1. rhombohedral antimony(III) telluride, Ti at the Sb position: r2SCAN+rVV10 nearest-neighbor Ti-Te distance (charge state +1) 2.82 angstrom, Ti off-site displacement, q = +1 0.23 angstrom, nearest-neighbor Ti-Te distance (charge state 0) 2.83 angstrom, Ti off-site displacement, q = 0 0.22 angstrom
2. zinc telluride (F4̄3m), Ti at the Zn position: DD-RSH-CAM nearest-neighbor Ti-Te distance (charge state +1) 2.68 angstrom, Ti off-site displacement, q = +1 0.10 angstrom, nearest-neighbor Ti-Te distance (charge state 0) 2.72 angstrom, Ti off-site displacement, q = 0 0.05 angstrom